Calculated properties

DFT (r2SCAN) gives ordered Hg$_{0.5}$Cd$_{0.25}$Zn$_{0.25}$S (space group I-42m, #121) a per-atom electron population of the occupied S(3p) states of 5.1 and an occupied S 3p band centre relative to the VBM of -2.49 eV.
DFT (r2SCAN) predicts that La3Ag2N (space group Cmmm) has a per-atom electron population of the occupied La(5d) states of 2.0, a barycentre of the filled part of the La 5d band referenced to the Fermi energy of -1.85 eV, a per-atom electron population of the occupied La(4f) states of 0.2, a barycentre of the filled part of the La 4f band referenced to the Fermi energy of -1.96 eV, a per-atom electron population of the occupied Ag(4d) states of 9.7 and a barycentre of the filled part of the Ag 4d band referenced to the Fermi energy of -5.19 eV.
DFT (r2SCAN) gives ordered SrAu$_{2}$In$_{1.5}$Ga$_{0.5}$ (space group P-4m2, #115) a per-atom electron population of the occupied Ga(4s) states of 1.4, a barycentre of the filled part of the Ga 4s band referenced to the Fermi energy of -6.01 eV, a per-atom electron population of the occupied Ga(4p) states of 2.4 and a barycentre of the filled part of the Ga 4p band referenced to the Fermi energy of -2.82 eV.
DFT (r2SCAN) gives GaZnAg$_{2}$ (space group P4/mmm, #123) a per-atom electron population of the occupied Ag(4d) states of 9.8, a barycentre of the filled part of the Ag 4d band referenced to the Fermi energy of -5.59 eV, a per-atom electron population of the occupied Zn(3d) states of 10, a barycentre of the filled part of the Zn 3d band referenced to the Fermi energy of -8.04 eV, a per-atom electron population of the occupied Ga(4s) states of 1.4 and a barycentre of the filled part of the Ga 4s band referenced to the Fermi energy of -6.30 eV.
r2SCAN+rVV10 gives Np$_{3}$UK$_{4}$S$_{8}$ (space group R-3m, #166) a per-atom electron population of the occupied K(3p) states of 6.0, a barycentre of the filled part of the K 3p band referenced to the Fermi energy of -15.09 eV, a per-atom electron population of the occupied U(6d) states of 2.0, a per-atom electron population of the occupied U(5f) states of 3.1, a barycentre of the filled part of the U 5f band referenced to the Fermi energy of -0.48 eV and a per-atom electron population of the occupied Np(6d) states of 1.9.
DFT (r2SCAN) gives YV6Sn2Ge4 (space group P6/mmm) a per-atom electron population of the occupied Sn(5p) states of 2.9, a barycentre of the filled part of the Sn 5p band referenced to the Fermi energy of -2.74 eV, a per-atom electron population of the occupied Ge(4s) states of 1.4, a barycentre of the filled part of the Ge 4s band referenced to the Fermi energy of -8.76 eV, a per-atom electron population of the occupied Ge(4p) states of 2.9 and a barycentre of the filled part of the Ge 4p band referenced to the Fermi energy of -3.09 eV.
DFT (r2SCAN) predicts that half-Heusler NiZrSb has a per-atom electron population of the occupied Zr(4d) states of 3.2, a barycentre of the filled part of the Zr 4d band referenced to the Fermi energy of -3.37 eV, a per-atom electron population of the occupied Ni(3d) states of 8.9, a barycentre of the filled part of the Ni 3d band referenced to the Fermi energy of -3.15 eV, a per-atom electron population of the occupied Sb(5s) states of 1.5 and a barycentre of the filled part of the Sb 5s band referenced to the Fermi energy of -11.29 eV.
DFT (r2SCAN) gives In$_{2}$Ca$_{8}$SiN$_{4}$ (space group Ibam, #72) a per-atom electron population of the occupied N(2p) states of 4.8 and an occupied N 2p band centre relative to the VBM of -3.56 eV.
DFT (r2SCAN) gives PtY$_{2}$CaO$_{6}$ (space group P2$_{1}$/c, #14) a per-atom electron population of the occupied Y(4d) states of 1.2, an occupied Y 4d band centre relative to the VBM of -3.44 eV, a per-atom electron population of the occupied Pt(5d) states of 7.6, an occupied Pt 5d band centre relative to the VBM of -3.62 eV, a per-atom electron population of the occupied O(2p) states of 5.0 and an occupied O 2p band centre relative to the VBM of -3.01 eV.
DFT (r2SCAN) predicts that GaAu$_{8}$Cu$_{6}$ (space group R-3, #148) has a per-atom electron population of the occupied Cu(3d) states of 9.8, a barycentre of the filled part of the Cu 3d band referenced to the Fermi energy of -2.80 eV, a per-atom electron population of the occupied Au(5d) states of 9.8, a barycentre of the filled part of the Au 5d band referenced to the Fermi energy of -4.41 eV, a per-atom electron population of the occupied Ga(4s) states of 1.5 and a barycentre of the filled part of the Ga 4s band referenced to the Fermi energy of -6.61 eV.
r2SCAN+rVV10 predicts that C$_{2}$H$_{4}$CuN$_{8}$O$_{2}$ (space group P-1, #2) has a per-atom electron population of the occupied Cu(3d) states of 9.2, an occupied Cu 3d band centre relative to the VBM of -2.10 eV, a per-atom electron population of the occupied C(2p) states of 2.3, an occupied C 2p band centre relative to the VBM of -6.05 eV, a per-atom electron population of the occupied O(2p) states of 5.1 and an occupied O 2p band centre relative to the VBM of -4.75 eV.
DFT (r2SCAN) gives Rh$_{4}$LaSr$_{2}$Sb$_{3}$ (space group P-4m2, #115) a per-atom electron population of the occupied Sb(5s) states of 1.6, a barycentre of the filled part of the Sb 5s band referenced to the Fermi energy of -10.04 eV, a per-atom electron population of the occupied Sb(5p) states of 3.6 and a barycentre of the filled part of the Sb 5p band referenced to the Fermi energy of -3.52 eV.
DFT (r2SCAN) predicts that lithium gadolinium double tungstate (space group P2/c, #13) has a per-atom electron population of the occupied Gd(5d) states of 1.1, an occupied Gd 5d band centre relative to the VBM of -2.87 eV, a per-atom electron population of the occupied Gd(4f) states of 7.1, an occupied Gd 4f band centre relative to the VBM of -2.03 eV, a per-atom electron population of the occupied W(5d) states of 3.0 and an occupied W 5d band centre relative to the VBM of -3.86 eV.
r2SCAN+rVV10 gives Bi$_{2}$SnY$_{6}$Te$_{3}$ (space group C2/m, #12) a per-atom electron population of the occupied Y(4d) states of 2.1, a per-atom electron population of the occupied Sn(5s) states of 1.4, a barycentre of the filled part of the Sn 5s band referenced to the Fermi energy of -7.62 eV, a per-atom electron population of the occupied Sn(5p) states of 3.3, a barycentre of the filled part of the Sn 5p band referenced to the Fermi energy of -1.94 eV and a per-atom electron population of the occupied Bi(6s) states of 1.6.
r2SCAN+U gives FeZnGeO$_{4}$ (space group P4$_{1}$22, #91) a per-atom electron population of the occupied Ge(4p) states of 0.9, an occupied Ge 4p band centre relative to the VBM of -6.30 eV, a per-atom electron population of the occupied O(2p) states of 5.2 and an occupied O 2p band centre relative to the VBM of -4.42 eV.
r2SCAN+rVV10 gives SnBiKI$_{6}$ (space group P312, #149) a per-atom electron population of the occupied K(3p) states of 6.0, an occupied K 3p band centre relative to the VBM of -13.40 eV, a per-atom electron population of the occupied Bi(6s) states of 2.0, an occupied Bi 6s band centre relative to the VBM of -10.61 eV, a per-atom electron population of the occupied Bi(6p) states of 2.3 and a per-atom electron population of the occupied Sn(5s) states of 2.0.
DFT (r2SCAN) gives Cr$_{2}$PbTl$_{2}$O$_{8}$ (space group R-3m, #166) a per-atom electron population of the occupied Pb(6p) states of 0.7, an occupied Pb 6p band centre relative to the VBM of -3.51 eV, a per-atom electron population of the occupied Cr(3d) states of 3.9, an occupied Cr 3d band centre relative to the VBM of -3.91 eV, a per-atom electron population of the occupied O(2p) states of 4.7 and an occupied O 2p band centre relative to the VBM of -2.42 eV.
r2SCAN+rVV10 gives (NH4)2Nd2(CO3)(C2O4)3·2H2O (space group P-1) a per-atom electron population of the occupied N(2p) states of 4.2, an occupied N 2p band centre relative to the VBM of -7.32 eV, a per-atom electron population of the occupied H(1s) states of 0.4, an occupied H 1s band centre relative to the VBM of -7.43 eV, a per-atom electron population of the occupied Nd(5d) states of 1.2 and an occupied Nd 5d band centre relative to the VBM of -3.82 eV.
DFT (r2SCAN) predicts that Ba6RhPtAg (space group P-31c) has a per-atom electron population of the occupied Ba(5p) states of 6.0, a barycentre of the filled part of the Ba 5p band referenced to the Fermi energy of -14.18 eV, a per-atom electron population of the occupied Rh(4d) states of 9.1, a barycentre of the filled part of the Rh 4d band referenced to the Fermi energy of -1.75 eV, a per-atom electron population of the occupied Pt(5d) states of 9.5 and a barycentre of the filled part of the Pt 5d band referenced to the Fermi energy of -2.99 eV.
DFT (r2SCAN) gives RbK3P2O7 (space group C2221) a per-atom electron population of the occupied Rb(4p) states of 6.0, an occupied Rb 4p band centre relative to the VBM of -8.61 eV, a per-atom electron population of the occupied K(3p) states of 6.0, an occupied K 3p band centre relative to the VBM of -11.70 eV, a per-atom electron population of the occupied P(3p) states of 1.1 and an occupied P 3p band centre relative to the VBM of -4.62 eV.
DFT (r2SCAN) gives Ni$_{2}$CoLa$_{4}$ (space group C2/m, #12) a per-atom electron population of the occupied La(5d) states of 2.3, a barycentre of the filled part of the La 5d band referenced to the Fermi energy of -1.72 eV, a per-atom electron population of the occupied La(4f) states of 0.2, a barycentre of the filled part of the La 4f band referenced to the Fermi energy of -1.51 eV, a per-atom electron population of the occupied Co(3d) states of 8.0 and a barycentre of the filled part of the Co 3d band referenced to the Fermi energy of -1.44 eV.
DFT (r2SCAN) predicts that TiCr$_{2}$Na$_{2}$S$_{6}$ (space group C2/m, #12) has a per-atom electron population of the occupied Cr(3d) states of 4.7, an occupied Cr 3d band centre relative to the VBM of -2.08 eV, a per-atom electron population of the occupied Ti(3d) states of 2.5, a per-atom electron population of the occupied S(3p) states of 4.8 and an occupied S 3p band centre relative to the VBM of -2.73 eV.
DFT (r2SCAN) predicts that Ir$_{2}$La$_{2}$Ge$_{2}$C (space group C2/m, #12) has a per-atom electron population of the occupied La(5d) states of 2.1, a barycentre of the filled part of the La 5d band referenced to the Fermi energy of -2.87 eV, a per-atom electron population of the occupied La(4f) states of 0.2, a barycentre of the filled part of the La 4f band referenced to the Fermi energy of -2.00 eV, a per-atom electron population of the occupied Ir(5d) states of 7.7 and a barycentre of the filled part of the Ir 5d band referenced to the Fermi energy of -3.78 eV.
DFT (r2SCAN) gives GdLi$_{3}$Sb$_{2}$ (space group P-3m1, #164) a per-atom electron population of the occupied Gd(5d) states of 2.0, a per-atom electron population of the occupied Gd(4f) states of 7.1, an occupied Gd 4f band centre relative to the VBM of -6.00 eV, a per-atom electron population of the occupied Sb(5s) states of 1.6, an occupied Sb 5s band centre relative to the VBM of -9.25 eV and a per-atom electron population of the occupied Sb(5p) states of 4.4.
DFT (r2SCAN) predicts that Sc6GeC2S3 (space group C2/m) has a per-atom electron population of the occupied Sc(3d) states of 1.7, a barycentre of the filled part of the Sc 3d band referenced to the Fermi energy of -2.85 eV, a per-atom electron population of the occupied Ge(4s) states of 1.4, a barycentre of the filled part of the Ge 4s band referenced to the Fermi energy of -8.37 eV, a per-atom electron population of the occupied Ge(4p) states of 3.3 and a barycentre of the filled part of the Ge 4p band referenced to the Fermi energy of -1.74 eV.
r2SCAN+U predicts that cubic double perovskite WMnSr$_{2}$O$_{6}$ has a per-atom electron population of the occupied Mn(3d) states of 5.2, an occupied Mn 3d band centre relative to the VBM of -2.23 eV, a per-atom electron population of the occupied W(5d) states of 3.0, an occupied W 5d band centre relative to the VBM of -5.96 eV, a per-atom electron population of the occupied O(2p) states of 5.1 and an occupied O 2p band centre relative to the VBM of -3.92 eV.
r2SCAN+rVV10 gives Bi$_{4}$PtPdSr$_{2}$ (space group Amm2, #38) a per-atom electron population of the occupied Pd(4d) states of 9.4, a barycentre of the filled part of the Pd 4d band referenced to the Fermi energy of -3.28 eV, a per-atom electron population of the occupied Pt(5d) states of 9.1, a barycentre of the filled part of the Pt 5d band referenced to the Fermi energy of -3.40 eV, a per-atom electron population of the occupied Bi(6s) states of 1.8 and a barycentre of the filled part of the Bi 6s band referenced to the Fermi energy of -11.27 eV.
DFT (r2SCAN) predicts that ZnCuCaSi$_{2}$ (space group I-4m2, #119) has a per-atom electron population of the occupied Cu(3d) states of 9.7, a barycentre of the filled part of the Cu 3d band referenced to the Fermi energy of -3.62 eV, a per-atom electron population of the occupied Zn(3d) states of 9.9, a barycentre of the filled part of the Zn 3d band referenced to the Fermi energy of -7.97 eV, a per-atom electron population of the occupied Si(3p) states of 3.7 and a barycentre of the filled part of the Si 3p band referenced to the Fermi energy of -3.35 eV.
r2SCAN+rVV10 gives SbPF6 (space group Pm) a per-atom electron population of the occupied Sb(5s) states of 1.6, an occupied Sb 5s band centre relative to the VBM of -5.03 eV, a per-atom electron population of the occupied Sb(5p) states of 1.2, an occupied Sb 5p band centre relative to the VBM of -3.57 eV, a per-atom electron population of the occupied P(3p) states of 1.4 and an occupied P 3p band centre relative to the VBM of -3.91 eV.
DFT (r2SCAN) predicts that Ba16Re6O37 (space group C2/m) has a per-atom electron population of the occupied Ba(5p) states of 5.9, an occupied Ba 5p band centre relative to the VBM of -11.14 eV, a per-atom electron population of the occupied Re(5d) states of 3.8, an occupied Re 5d band centre relative to the VBM of -5.13 eV, a per-atom electron population of the occupied O(2p) states of 5.1 and an occupied O 2p band centre relative to the VBM of -2.40 eV.
r2SCAN+rVV10 predicts that Sn$_{5}$BF$_{13}$ (space group P2$_{1}$/c, #14) has a per-atom electron population of the occupied F(2p) states of 5.6 and an occupied F 2p band centre relative to the VBM of -4.19 eV.
DFT (r2SCAN) gives In$_{3}$RuLa$_{3}$Ge$_{2}$ (space group P-62m, #189) a per-atom electron population of the occupied Ge(4p) states of 2.9 and a barycentre of the filled part of the Ge 4p band referenced to the Fermi energy of -2.16 eV.